Simulation summary

When Zn0.125Cd0.875Te/MgSe0.5Te0.5 on Zn0.25Cd0.75Te(001) is calculated with HSE06 + spin-orbit coupling, the CBO (second layer − the first layer) is 0.654 eV, the VBO (first layer − the second layer) is 0.850 eV, the calculated Eg(first layer) is 1.30 eV and the calculated Eg(second layer) is 2.81 eV.

When the Fddd TiGe₂ (010)/Fd3̄m LiGa (111) interface is calculated with r2SCAN+rVV10, the work of separation per unit area is 1.27 J m⁻², the shortest interfacial contact distance is 2.57 Å and the contact potential difference Φ(film) − Φ(substrate) is 1.49 eV.

When a film of NbSi₂ on AlAs (001) is calculated with r2SCAN with HSE06 band edges (remark: this method failed a lab check: a barrier's change between two contacts on one III–V crystal; this method failed a lab check: a barrier's change between two nitrides or other such compounds on Si or Ge), the barrier height ΦBn is 0.869 eV and the barrier height ΦBp is 1.12 eV.

We ran r2SCAN+rVV10 on the Pbcn MgNb₂O₆ (100)/Pca2₁ Bi₂MoO₆ (120) interface and found that its work of separation per unit area is 1.52 J m⁻², its shortest interfacial contact distance is 1.90 Å and its interface dipole barrier is -1.94 eV.

We ran r2SCAN+rVV10 on the Pm3̄m NbRh₃ (100)/I4̄2d CuAlTe₂ (001) interface and found that its shortest interfacial contact distance is 2.45 Å and its interface dipole barrier is -0.0236 eV.

When P4/mmm CoPt(100) on Im-3 CoSb3(110) is calculated with r2SCAN+rVV10, the shortest interfacial contact distance is 2.52 Å.

When GaAs₁₋ₓSbₓ (x = 0.3125)/Al₀.₁₈₇₅Ga₀.₈₁₂₅As₀.₅₆₂₅Sb₀.₄₃₇₅, (001) orientation, at the in-plane lattice constant of AlAs₀.₉₃₇₅P₀.₀₆₂₅ is calculated with HSE06 + spin-orbit coupling, the CBO (second layer − the first layer) is 0.212 eV, the VBO (first layer − the second layer) is -0.0305 eV, the calculated Eg(first layer) is 0.907 eV and the calculated Eg(second layer) is 1.09 eV.

We ran r2SCAN+rVV10 with HSE06 band edges on Fd-3m ZnAl2O4(100) on Pa-3 PtP2(100) and found that its VBO (film − the substrate) is -2.96 eV and its CBO (film − the substrate) is 1.32 eV.

We ran r2SCAN+rVV10 on the Cmce P (010)/Cmc2₁ Bi₂SiO₅ (110) interface and found that its work of separation per unit area is 0.339 J m⁻², its shortest interfacial contact distance is 3.15 Å and its interface dipole barrier is 0.488 eV.

When In(101) on YF3(001) (β-YF3 structure) is calculated with r2SCAN+rVV10 with HSE06 band edges, the barrier height ΦBn is 3.92 eV.

We ran r2SCAN+rVV10 on the Fm3̄m Cu (100)/Pnma Cd₂GeAs₄ (100) interface, coincidence cell 3 (remark: this method failed a lab check: work of separation) and found that its work of separation per unit area is 1.76 J m⁻².

When the Fm3̄m Al (100)/Pnnm RuSb₂ (010) interface, coincidence cell 4 is calculated with r2SCAN+rVV10, the shortest interfacial contact distance is 2.46 Å and the interface dipole barrier is -0.497 eV.